Calculated properties

## Zn₃GeO₄ (R3m), V_Zn⁰ (site 1 of 3), cell size N_atoms = 32
HSE06@PBE results
remark: doubtful: the cells may differ in a second way, such as a distortion that only some of them made, so their differences needn't come from the stated change
calculated largest spacing between adjacent energy levels near the Fermi level: 1.979 eV
calculated highest occupied to lowest unoccupied eigenvalue gap: 1.979 eV

## InSbSeTe₂ (R3m)
vdW-DF-C09 results
formation energy from the elements: -0.3 eV atom⁻¹